YAgTe2O8 (space group I-4) by r2SCAN -> average frequency weighted by the Ag partial VDOS 99 cm⁻¹, average frequency weighted by the Y partial VDOS 167 cm⁻¹, average frequency weighted by the Te partial VDOS 219 cm⁻¹, average frequency weighted by the O partial VDOS 419 cm⁻¹
KAgF3 (space group Pnma, orthorhombic) by r2SCAN -> average frequency weighted by the K partial VDOS 114 cm⁻¹, average frequency weighted by the Ag partial VDOS 157 cm⁻¹, average frequency weighted by the F partial VDOS 220 cm⁻¹